Calculated properties

With PET-MAD-S 1.6 (machine-learned potential), we obtain for As2 In4 N1 Sb1 (space group Pm) (remark: doubtful: the cell and its end members may not have kept one structure) an In₄As₃Sb–In₄N₃Sb mixing energy (Pmm2 endmembers as reference) of 68.69 meV/atom.